Computed values

CoNiCl6 (P-31m, #162), uniaxial [0001] strain of +1%
functional: r2SCAN+rVV10
remark: doubtful: the average over energy may be far from the value at the Fermi level itself, and can even change the other way
density of states within about 0.2 eV of the Fermi energy: 0.468 states/eV per atom

CoNi5Cu4 (P4/mmm), -1.6% uniaxial strain along [100]
functional: r²SCAN
remark: doubtful: the average over energy may be far from the value at the Fermi level itself, and can even change the other way
density of states within about 0.2 eV of the Fermi energy: 0.885 states/eV per atom